When a surface Zr atom (bonded to 6 O, and to F of the adsorbate; 1.4 Å below the adsorbate-free surface's top heavy atom) beside intact adsorbed hexafluoroacetylacetone (enol) on bare m-ZrO2(-111) surface (coverage 0.75 per nm²) is calculated with r2SCAN ΔSCF on r2SCAN+rVV10 geometries (remark: its lab check passed, but had no case like this; its calibration, in a metal, may not carry over; at best metastable, as a reacted form is lower; less sure for a transition metal in a compound), the core-level Zr 3d5/2 binding energy (from the vacuum level of the adsorbate-free surface, calibrated to one measured line) is 186.89 eV.

We ran r2SCAN ΔSCF on r2SCAN+rVV10 geometries on a Zr atom (in ClZr; bonded to Cl, and to 3 O of the surface) of the adsorbed product of the step O-H* + (O)2ZrCl2* → (O)3ZrCl* + HCl (earlier: ZrCl4 binds at O-H and loses Cl as HCl, then the grafted group loses Cl as HCl to another O-H) on amorphous SiO2 surface with OH at an areal density of 4.1 nm⁻² (coverage 0.69 per nm²) (remark: its lab check passed, but had no case like this; one small patch, and a learned potential made the glass; the surface is metastable, as it has a lower form; its calibration, in a metal, may not carry over; the product may have lower forms; less sure for a transition metal in a compound) and found that its core-level Zr 3d5/2 binding energy (from the vacuum level of the adsorbate-free surface, calibrated to one measured line) is 188.50 eV.

When a Zr atom (bonded to 4 Br) of gaseous zirconium tetrabromide (ZrBr4) (isolated molecule) is calculated with RPBE ΔSCF on r2SCAN+rVV10 geometries (remark: its lab check passed, but lacked some of these elements; its calibration, in a metal, may not carry over; less sure for a transition metal in a compound), the core-level Zr 3d5/2 binding energy (from the vacuum level, calibrated to one measured line) is 188.39 eV.

When a Zr atom (bonded to 4 Br, and to 3 O of the surface) of intact adsorbed ZrBr4 on hydroxylated α-Al2O3(0001) (15.3 bridging OH/nm²) (coverage 0.73 per nm²) is calculated with r2SCAN ΔSCF on r2SCAN+rVV10 geometries (remark: its lab check passed, but had no case like this; its calibration, in a metal, may not carry over; less sure for a transition metal in a compound), the core-level Zr 3d5/2 binding energy (from the vacuum level of the adsorbate-free surface, calibrated to one measured line) is 186.34 eV.

When a Zr atom (bonded to 4 Cl, and to 2 N of the surface) of intact adsorbed ZrCl4 on amorphous Si3N4 with areal densities of 4.3 × 10¹⁴ NH2/cm² and 4.3 × 10¹⁴ NH/cm² (coverage 0.86 per nm²) is calculated with PBEsol ΔSCF on r2SCAN+rVV10 geometries (remark: its lab check passed, but had no case like this; one small patch, and a learned potential made the glass; the surface is metastable, as it has a lower form; its calibration, in a metal, may not carry over; less sure, as electrons probably drifted into a level that the hole pulls down; less sure for a transition metal in a compound), the core-level Zr 3d5/2 binding energy (from the vacuum level of the adsorbate-free surface, calibrated to one measured line) is 185.80 eV.

When a Zr atom (bonded to 3 N and 5 C, and to 2 O of the surface) of intact adsorbed ZrCp(NMe2)3 on 0.5 ML O(3-fold hollow)/Mo(110)-(2×1) (coverage 0.89 per nm²) is calculated with r2SCAN ΔSCF on r2SCAN+rVV10 geometries (remark: its lab check passed, but had no case like this; its calibration, in a metal, may not carry over; at best metastable, as a reacted form is lower; less sure for a transition metal in a compound), the core-level Zr 3d5/2 binding energy (from the Fermi level, calibrated to one measured line) is 181.00 eV.

When a Zr atom (bonded to 4 N, and to 3 Ru of the surface) of intact adsorbed Zr(NMe2)4 on H/Ru(0001) (1 ML, fcc hollow) (coverage 0.99 per nm²) is calculated with r2SCAN ΔSCF on r2SCAN+rVV10 geometries (remark: its lab check passed, but had no case like this; partly dissociated, with a bond stretched by over 18%; its calibration, in a metal, may not carry over; a bond of the surface opens; less sure for a transition metal in a compound), the core-level Zr 3d5/2 binding energy (from the Fermi level, calibrated to one measured line) is 180.31 eV.

When a Zr atom (in Cl3Zr; bonded to 3 Cl, and to 3 O of the surface) of reacted ZrCl4 (split into Cl3Zr (on Hf and O) and Cl (on Hf)) on hydroxylated m-HfO2(-111) with terminal and bridging OH coverages of 2.3 and 2.3 nm⁻² (coverage 0.76 per nm²) is calculated with HSE06 ΔSCF on r2SCAN+rVV10 geometries (remark: its lab check passed, but had no case like this; its calibration, in a metal, may not carry over; other products may be lower; less sure for a transition metal in a compound), the core-level Zr 3d5/2 binding energy (from the vacuum level of the adsorbate-free surface, calibrated to one measured line) is 187.23 eV.

We ran r2SCAN ΔSCF on r2SCAN+rVV10 geometries on a Zr atom (bonded to 4 N, and to O of the surface) of intact adsorbed Zr(NMe2)4 on Si(100)-2×1 surface saturated with H–Si–Si–OH dimers, all oriented the same way within a row (coverage 0.85 per nm²) (remark: its lab check passed, but had no case like this; its calibration, in a metal, may not carry over; at best metastable, as a reacted form is lower; less sure for a transition metal in a compound) and found that its core-level Zr 3d5/2 binding energy (from the vacuum level of the adsorbate-free surface, calibrated to one measured line) is 184.72 eV.

We ran PBEsol ΔSCF on r2SCAN+rVV10 geometries on a Zr atom (bonded to 4 Cl, and to 2 O of the surface) of intact adsorbed ZrCl4 on amorphous InGaZnO4 surface with OH at an areal density of 6.9 nm⁻² (coverage 0.86 per nm²) (remark: its lab check passed, but had no case like this; one small patch, and a learned potential made the glass; the surface is metastable, as it has a lower form; its calibration, in a metal, may not carry over; a bond of the surface opens; less sure for a transition metal in a compound) and found that its core-level Zr 3d5/2 binding energy (from the vacuum level of the adsorbate-free surface, calibrated to one measured line) is 186.05 eV.

We ran RPBE ΔSCF on r2SCAN+rVV10 geometries on a Zr atom (bonded to 3 N and 5 C) of intact adsorbed ZrCp(NMe2)3 on clean RuAl(110) (coverage 1.00 per nm²) (remark: its lab check passed, but had no case like this; its calibration, in a metal, may not carry over; less sure for a transition metal in a compound) and found that its core-level Zr 3d5/2 binding energy (from the Fermi level, calibrated to one measured line) is 180.24 eV.

We ran RPBE ΔSCF on r2SCAN+rVV10 geometries on a Zr atom (bonded to 4 N, and to 2 Ir of the surface) of intact adsorbed Zr(NMe2)4 on bare Ir(111) surface (coverage 0.98 per nm²) (remark: its lab check passed, but had no case like this; its calibration, in a metal, may not carry over; less sure for a transition metal in a compound) and found that its core-level Zr 3d5/2 binding energy (from the Fermi level, calibrated to one measured line) is 179.95 eV.